We ran HSE06 on r²SCAN geometries on an O atom (bonded to 1 In, 1 Ga and 1 Zn; to 1 In, 1 Ga and 2 Zn without the defect; 3.81 Å from the defect) at interstitial H (charge -1; as a hydroxyl; nearest metals Zn at 2.3 Å, Ga at 2.4 Å, Zn at 2.6 Å, Ga at 2.7 Å and Zn at 2.7 Å) in InGaZnO4 in the amorphous state (remark: such values missed their lab check; a learned potential made the glass; the structure isn't a minimum in HSE06; it may ionize in a larger cell; metals trap two of the electrons, and in HSE06 such forms are almost never as stable as charge +1; includes a lasting rearrangement of the glass) and found that its C_Q(¹⁷O) is 3.53 MHz.
When the reaction O-H* + Ru(tmm)(CO)3 → O-Ru(CO)3(tmm·H)* (Ru(tmm)(CO)3 = tricarbonyl(trimethylenemethane)ruthenium) at a full inhibitor layer of acetylacetone (enol) (bound by Hacac + OH* → C5H7O2* + H2O; 2.8 per nm²), less one molecule per cell, on OH-terminated wz-CoO(0001), 5.7 bridge-bonded OH per nm², a model for cobalt's native oxide (at a gas pressure of 10 Pa, in a 1.40 nm² simulation cell) is calculated with transition-state theory on rev-vdW-DF2//r²SCAN+rVV10 (remark: not checked against measurements; from a constrained structure, not a true saddle; other bonds change too; the true top may be higher; this method nearly closes the oxide's gap; with estimated vibrations), the base-10 logarithm of the per-site net rate in s⁻¹ at 150 °C, assuming no competing reactions is -15.5, the base-10 logarithm of the per-site net rate in s⁻¹ at 250 °C, assuming no competing reactions is -12.7 and the base-10 logarithm of the per-site net rate in s⁻¹ at 350 °C, assuming no competing reactions is -11.1.
When the reaction WCl4* → WCl3* + Cl* (further dissociation; following WCl5 → WCl4* + Cl*; the grafted W is bonded to four Mo of the surface) on Mo(110) clean surface (1.12 nm² supercell) is calculated with rev-vdW-DF2//r²SCAN+rVV10 (remark: not checked against measurements), the reaction barrier is 0.16 eV.
We ran transition-state theory on optB88-vdW//r²SCAN+rVV10 on tetrakis(tert-butoxo)hafnium adsorbed on a full inhibitor layer of (dimethylamino)trimethylsilane (bound by SiMe3(NMe2) + H* → SiC3H9* + C2H7N; 2.8 per nm²), less one molecule per cell, on amorphous SiO2 with 4.1 OH per nm² (1.45 nm² cell, gas at 10 Pa) (remark: not checked against measurements; one patch of a glass that a learned potential made; the slab has a lower form; with estimated vibrations) and found that its log10 θeq of the intact molecule at 250 °C, neglecting reactions is -4.6.
When non-polar orthorhombic (Pbcn) Hf0.5Zr0.5O2 with Sc on 6.25% of the cation sites, compensating vacancies on 1.56% of the O sites and uncompensated vacancies on 1.56% of the O sites (fully relaxed Hf15Zr15Sc2O62 supercell, one special quasi-random structure) is calculated with HSE06 on r²SCAN+rVV10 geometries (remark: not checked against measurements; an electronic state is unsure), the highest occupied state relative to that of the ferroelectric Pca2_1 phase (anion alignment) is -0.23 eV and the E_CBM − E_CBM(polar Pca21 phase), aligned at the anions is -0.41 eV.
When the gas-phase dissociative electron attachment e⁻ + SiCl(OMe)2 → SiCl(OMe) + OCH3⁻ is calculated with B2GP-PLYP-D3(BJ)//ωB97X-D3(BJ) (remark: not checked against measurements), the Eth (thermochemical, 0 K) is 1.41 eV.
We ran B2GP-PLYP-D3(BJ)//ωB97X-D3(BJ) on the dipolar dissociation (DD) channel e⁻ + WCl2Br3 → Br⁻ + [WCl2Br2]⁺ + e⁻ (gas phase) (remark: not checked against measurements) and found that its Eth (thermochemical, 0 K) is 6.82 eV.
When the reaction PH3(g) + H* → PH2* + H2(g) (exchange with a surface group; the two bonds swap partners) at a surface Si atom on H-terminated Si(111) (1.15 nm² supercell) is calculated with RPBE//r²SCAN+rVV10 (remark: not checked against measurements), the adsorption energy before reaction, E(adsorbed) − E(separated) is 0.11 eV, the energy change on going from the separated reactants to the separated products is -0.04 eV, the reaction energy from separated reactants to adsorbed products, before desorption is -0.03 eV and the desorption energy of the gaseous product is -0.01 eV.
We ran DFT-HSE06 on an N atom (bonded to 4 Ga at 1.94 to 2.05 Å; 2.0 Å from the defect's centre; 1.2 Å into the GaN from the interface at the Ga face (0001) of GaN) at a Ga dangling bond (backed by three N) (charge 0; spin moment 1 μB; 0.6 Å into the GaN from the interface at the Ga face (0001) of GaN) in a stack of GaN capped with SiO2 on its polar surfaces (remark: one small model of the interface) and found that its ground-state IAO charge of N is -0.82 e.
When a Li atom occupying a Si lattice site (LiSi) in β-Si3N4 (1E20 defects/cc, defect charge -3, free-carrier scattering off) is calculated with HSE06 (partly with r²SCAN force constants) + T-matrix and Boltzmann transport (remark: the same calculation in r2SCAN missed its lab check on dopants that give free carriers; the defect's scattering is probably a little low; this method makes the pure crystal's conductivity far too high), the mean phonon-defect scattering rate at 2 THz (force-constant perturbation only) is 0.84 ns⁻¹, the mean phonon-defect scattering rate at 3 THz (force-constant perturbation only) is 13 ns⁻¹, the mean phonon-defect scattering rate at 4 THz (force-constant perturbation only) is 23 ns⁻¹, the mean phonon-defect scattering rate at 6 THz (force-constant perturbation only) is 230 ns⁻¹, the mean phonon-defect scattering rate at 8 THz (force-constant perturbation only) is 220 ns⁻¹ and the mean phonon-defect scattering rate at 12 THz (force-constant perturbation only) is 180 ns⁻¹.
We ran r²SCAN+rVV10 on polar orthorhombic (Pca21) HfO2 with Sn on 12.5% of the cation sites (stress-free, one quasi-random Hf28Sn4O64 cell, uniform polarization reversal with the polar and spacer layers swapping roles) and found that its V/N_cation at the transition state is 34.98 Å³ and its calculated Eg (at the transition state) is 4.81 eV.
We ran DFT (LDA) on Ga-doped rutile TiO2 with 2 Ga replacing Ti and 1 O vacancy per 8 formula units (most energetically favorable configuration examined, (101) film epitaxially constrained to the RuO2 lattice, symmetry P1) (remark: not checked against measurements; for one orientation of the dopants) and found that its calculated Eg is 2.05 eV.